Task: estimate the rev-vdW-DF2 on r2SCAN+rVV10 geometries result for one Nb atom on free-standing monolayer h-BN with a four-atom hole (one N and its three neighbours) whose 6 rim atoms are replaced by O (remark: not checked against measurements; the top is a crossing of two electronic states; assumes that the spin changes freely).
Answer: cross-layer diffusion barrier starting at the landing site 0.19 eV

Q: What does rev-vdW-DF2 on r2SCAN+rVV10 geometries give for one Ti atom on free-standing monolayer 1T-HfS2 with one S vacancy in the upper face (remark: not checked against measurements; may not be converged)?
A: The through-layer migration barrier for an atom landing on the upper face, relative to its landing site is 1.73 eV and the out-of-plane diffusion barrier across the sheet from the bottom side, from the landing site is 2.43 eV.

Task: estimate the rev-vdW-DF2 on r2SCAN+rVV10 geometries result for one Li atom on suspended monolayer 1H-MoS$_2$ where the two S atoms of one column are both exchanged for O (remark: not checked against measurements; assumes that the spin changes freely).
Answer: cross-layer diffusion barrier starting at the landing site 5.54 eV

Task: estimate the r2SCAN+rVV10 result for one Fe atom on free-standing graphene with a divacancy whose 4 rim atoms are each terminated by one H (remark: not checked against measurements).
Answer: cross-layer diffusion barrier starting at the landing site 0.67 eV and energy barrier for passing through the monolayer from its lowest-energy site 0.73 eV

Q: What does rev-vdW-DF2 on r2SCAN+rVV10 geometries give for one Cr adatom on a free-standing one-layer h-BN sheet with a single B vacancy whose 3 rim atoms are O in place of the host atoms (remark: not checked against measurements; assumes that the spin changes freely)?
A: The cross-layer diffusion barrier starting at the landing site is 2.35 eV.

Q: What does RPBE on r2SCAN+rVV10 geometries give for single Ir atom on bicrystalline freestanding monolayer h-BN, 21.8° tilt boundary, 5-7 ring structure with N-N bonds (remark: not checked against measurements; a trap on the path costs more to leave; from below, a trap on the path costs more to leave; the highest hop lies on one face, not in the crossing)?
A: The through-layer migration barrier for an atom landing on the upper face, relative to its landing site is 0.80 eV and the out-of-plane diffusion barrier across the sheet from the bottom side, from the landing site is 1.24 eV.

Q: What does r2SCAN+rVV10 give for single Ta atom on freestanding 1H-MoS$_2$ monolayer with two adjacent S column vacancies (four S atoms missing) (remark: not checked against measurements; leaving the opening costs more)?
A: The cross-layer diffusion barrier starting at the landing site is 1.68 eV.

Q: What does rev-vdW-DF2 on r2SCAN+rVV10 geometries give for one K atom on free-standing graphene with a trivacancy (remark: not checked against measurements)?
A: The cross-layer diffusion barrier starting at the landing site is 4.33 eV.